Calculated properties

compound & symmetry & system & functional & remark & total spin moment per cell [μ_B] & largest atomic spin magnetic moment [μ_B] \\
\hline
2H-CrS$_{2}$ & - & aluminum replacing chromium (Al$_{Cr}$), 1 out of 8 & DFT-LDA & doubtful: the moment doesn't fit the electron count, so bands are partly filled on this k-mesh & 2.734 & 1.094 \\
Zn2In3AlO8 & R-3m & neutral Zn vacancy, 28-atom cell & r²SCAN+D4 & - & 2 & 0.570 \\
K2NaSbCl6 & R3 & V_K^{0} (site 1 of 2), 30-atom cell & DFT (PBEsol) & - & 1 & 0.198 \\
Ba2LaTaO6 & C2/m & Mn substituting for Ta, 1 in 4 & PBEsol+U & - & 2 & 2.935 \\
Ti3SiO8 & Pm & neutral Ti vacancy (site 1 of 3), 24-atom cell & LDA+U & - & 2 & 0.936 \\
triclinic H$_{2}$InAsO$_{5}$ & P$\bar{1}$ & silicon replacing arsenic (Si$_{As}$), 1 out of 4 & TASK & - & 1 & 0.635 \\
monoclinic Mg$_{2}$Zn$_{4}$S$_{5}$Se & Cm & gallium replacing zinc (Ga$_{Zn}$) (site 2 of 4), 1 out of 12 & DFT (PBEsol) & doubtful & 0.252 & 0.056 \\
trigonal CsNaPbF$_{6}$ & P312 & indium replacing lead (In$_{Pb}$), 25% In doping & r2SCAN meta-GGA & - & 1 & 0.155 \\
monoclinic ordered Sc$_{0.125}$Ga$_{0.125}$Al$_{0.75}$N & Pm & neutral aluminum vacancy (V$_{Al}$) (site 5 of 6), 32-atom host supercell & r2SCAN meta-GGA & - & 3 & 0.623 \\
trigonal Al$_{3}$NP$_{2}$ & P3m1 & neutral nitrogen vacancy (V$_{N}$) (4-fold site), 36-atom host supercell & rSCAN & doubtful: the moment doesn't fit the electron count, so bands are partly filled on this k-mesh & 0.875 & 0.047 \\
triclinic HfH$_{2}$Se$_{2}$ & P$\bar{1}$ & neutral selenium vacancy (V$_{Se}$), 35-atom host supercell & DFT-LDA & doubtful & 0.002 & 0.000 \\
rhombohedral BaB$_{2}$SnO$_{6}$ & R$\bar{3}$ & vanadium replacing tin, 1 out of 4 & TASK & - & 0.995 & 1.097 \\
monoclinic Ca$_{2}$MnSbO$_{6}$ & P2$_{1}$/m & cobalt replacing manganese (Co$_{Mn}$), 1 out of 4 & DFT (PBEsol) & not the ground state & 14 & 3.209 \\
scheelite-type BaMoO$_{4}$ & I4$_{1}$/a & gallium replacing molybdenum (Ga$_{Mo}$), 1 out of 8 & DFT (PBEsol) & - & 3 & 0.588 \\
triclinic V$_{3}$SnO$_{8}$ & P1 & chromium replacing vanadium (Cr$_{V}$) (site 3 of 3), 1 out of 9 & r2SCAN meta-GGA & - & 10 & 2.456 \\
rhombohedral CsLaIn$_{2}$Br$_{6}$ & R3 & neutral interstitial cesium (Cs$_{i}$), 30-atom host supercell & DFT (PBEsol) & - & 1 & 0.215 \\
orthorhombic CsCuZrSe$_{3}$ & Cmcm & neutral zirconium vacancy (V$_{Zr}$), 36-atom host supercell & r²SCAN+rVV10 & doubtful: the moment doesn't fit the electron count, so bands are partly filled on this k-mesh & 0.699 & 0.068 \\
delafossite AgGaO$_{2}$ & R$\bar{3}$m & germanium replacing silver (Ge$_{Ag}$), 1 out of 7 & vdW-DF2 & doubtful & 0.481 & 0.191 \\
LuF3 & Pm-3m & Hf substituting for Lu, 1 in 8 & DFT (PBEsol) & doubtful: the moment doesn't fit the electron count, so bands are partly filled on this k-mesh & 0.841 & 0.296 \\
trigonal ordered InP$_{0.5}$Sb$_{0.5}$ & P3m1 & neutral indium on the phosphorus site (In$_{P}$) (site 2 of 3), 36-atom host supercell & PBE0 & doubtful: the moment doesn't fit the electron count, so bands are partly filled on this k-mesh & 1 & 0.142 \\
orthorhombic YAlGeO$_{5}$ & Pbam & magnesium replacing aluminum (Mg$_{Al}$), 1 out of 4 & rev-vdW-DF2 & - & 1 & 0.337 \\
cubic Ca$_{6}$Sn$_{2}$NF & Fm$\bar{3}$m & neutral interstitial calcium (Ca$_{i}$), 30-atom host supercell & DFT-LDA & doubtful: a missing or small moment may come from starting with too little spin, or none & 0.000 & 0.000 \\
RbLi2YCl6 (rubidium lithium yttrium chloride) & R-3 & Li_i^{0}, 40-atom cell & TASK & - & 1 & 0.280 \\
monoclinic LiV$_{3}$O$_{8}$ & P2$_{1}$/m & germanium replacing vanadium (Ge$_{V}$) (5-fold site), 1 out of 12 & DFT (PBEsol) & - & 1 & 0.401 \\